Simulation summary

With MACE-MPA-0 (machine-learned potential), we obtain for ZrNi4Cu in F-43m a polycrystalline longitudinal sound velocity of 5.893 km s⁻¹, a transverse wave speed cT in a polycrystalline solid of 3.127 km s⁻¹ and an elastic Debye temperature θD of 444.0 K.